Calculated properties

Formula & Case & Theory & Remark & Result \\
\hline
thermal ALD of MoSi2 on Si-terminated tetragonal MoSi2(112) from MoH2Cp2, then SiH3Cl & doses: 10 Pa for 2 s then 100 Pa for 10 s, with 5 s purges & a mean-field microkinetic model on RPBE//rev-vdW-DF2 (worse than guessing on published processes) & this model missed its lab check; growth from the precursor alone may be false; the model has no sink for the precursor's carbon, so any that stays limits growth; some by-products' volatility is assumed; saturation is unsure, as dense layers rebuild the surface; no growth of MoSi2; that may be false, as this functional puts deposition too far uphill & net Mo growth per cycle (100 °C) 0.00 atoms/nm²; net Si growth per cycle (100 °C) 0.00 atoms/nm²; net Mo growth per cycle (200 °C) 0.00 atoms/nm²; net Si growth per cycle (200 °C) 0.00 atoms/nm²; net Mo growth per cycle (300 °C) 0.00 atoms/nm²; net Si growth per cycle (300 °C) 0.00 atoms/nm² \\
thermal ALD of Mo on Mo(110) from Mo(C6H6)(CO)3, then O2, then CH3OH & doses: 10 Pa for 2 s then 100 Pa for 10 s then 100 Pa for 10 s, with 5 s purges & a mean-field microkinetic model on rev-vdW-DF2 (worse than guessing on published processes) & this model missed its lab check; the model has no sink for the precursor's carbon, so any that stays limits growth; saturation is unsure, as dense layers rebuild the surface; self-limited growth; the precursor alone deposits more if its residues can form a compound & net Mo growth per cycle (400 °C) 4.7 atoms/nm² \\
Mo3Si-on-Mo3Si(110) thermal ALD (Si-terminated starting surface, MoBr4 pulse, then SiHCl3 pulse, then H2 pulse) & doses: 10 Pa for 2 s then 100 Pa for 10 s then 100 Pa for 10 s, with 5 s purges & a mean-field microkinetic model on r2SCAN+rVV10//rev-vdW-DF2 (worse than guessing on published processes) & this model missed its lab check; growth from the precursor alone may be false; self-limited growth, off the film's composition; the amount may depend on the film's assumed reach; the outcome rests on a by-product's vapour pressure, which is very unsure & net Mo growth per cycle (400 °C) 15 atoms/nm²; net Si growth per cycle (400 °C) 30 atoms/nm² \\